Calculated properties

crystal; symmetry; functional; lowest Γ-point phonon frequency excluding acoustic modes (imaginary reported as negative) [cm⁻¹]
rhombohedral Ir1 Rb1 Se2; R3m; PBEsol; 72.11